Calculated properties

Formula & Symmetry & Theory & Density of states within about 0.4 eV of the Fermi level [states/eV per atom] \\
\hline
Ag₃Ga₈Y₃ & C2/m & DFT (r2SCAN) & 0.266 \\